DFT results

* Si: silicon with 1 B, 1 P and 1 H added, and 1 Si removed, in charge state +1, structure 32f11f: PBEsol energy relative to the starting structure -0.79 eV